Simulation summary

| Crystal | Case | Functional | Shortest C_ads–La_surf bond distance [angstrom] | Shortest Al_ads–O_surf bond distance [angstrom] | Largest-magnitude change in Al-C bond length on adsorption (signed) [angstrom] |
|---|---|---|---|---|---|
| AlMe3 adsorbed on bare hexagonal La2O3(0001) | coverage 0.83 per nm², intact | r2SCAN+rVV10 | 3.05 | 1.81 | 0.051 |